Simulation summary

Within HSE06 hybrid DFT, the (001) RbTiSe₂ surface [C2/c, No. 15] (11.0 Å thick film) is found to have an electron affinity of 3.75 eV.